DFT results

P on C's site next to vanadium (V, which isn't a vacancy) on Si's site in 4H-SiC in P63mc (4H polytype, charge +1, spin 1/2, on the quasi-cubic site of C and the quasi-cubic site of Si, about Cs symmetry, nucleus: Si with 4 C at 1.86 to 1.93 Å, 2.69 Å from the atom with the most spin, mean of 2 alike) was studied in HSE06 (remark: the isotropic part lacks core polarization), where its ²⁹Si HFC A_xx (principal value of smallest magnitude) equals -26.3 MHz, its middle principal silicon-29 HFC value by magnitude equals -27.3 MHz and its largest-magnitude principal component of A(²⁹Si) equals -30.5 MHz.
Within HSE06, a Se–S defect pair (SeSi–SSi) in elemental silicon-I (charge +1, spin 1/2, about C3v symmetry, nucleus: Si with 4 Si at 2.35 to 2.37 Å, 3.79 Å from the atom with the most spin, mean of 6 alike) (remark: probably depends on the cell's size; sensitive to the k-mesh; the isotropic part lacks core polarization) is found to have a ²⁹Si HFC A_xx (principal value of smallest magnitude) of -12.5 MHz, a middle principal silicon-29 HFC value by magnitude of -13.2 MHz and a largest-magnitude principal component of A(²⁹Si) of -14.5 MHz.